First-principles data

Within r2SCAN + T-matrix and Boltzmann transport, C-site Zr (Zr_C) in 4H-SiC (space group P63mc) (4H lattice with 1·10²⁰ cm⁻³ Zr_C(k) centers, off-site geometry, +1 charge state, 1 unpaired electron each, ignoring phonon scattering by electrons and holes, average over x, y and z) (remark: this method missed its lab check on dopants that give free carriers; the defect's scattering is probably a little low; leaves out scattering by the defect's spin or reorientation) is found to have a reduction of the lattice thermal conductivity at 300 K of 69 % and an added thermal resistivity at 300 K of 5.1 m K/kW.